First-principles data

[MS1] Ga₂TaSr₃O₉ [P3̄m1, #164], V_{Sr}× (site 1 of 2), supercell size: 30 atoms, reference: pure elements (remark: doubtful: it includes the strain energy of another functional's geometry): formation energy E_f = 9.26 eV
[PET-MAD-S 1.6+D3(BJ) (machine-learned potential)] TiGeTe4, neutral Te-on-Ti antisite in a sheet, 36-atom cell, from the pure elements: formation energy E_f = 3.86 eV
[DFT (LDA)] sodium orthotitanate [P1̄, #2], Hᵢ×, supercell size: 36 atoms, reference: pure elements: formation energy E_f = 1.30 eV
[DFT-PBEsol] Mo₂CaSrO₈ [I4̄m2, #119], V_{O}× (site 2 of 2), supercell size: 36 atoms, reference: pure elements: formation energy E_f = 5.08 eV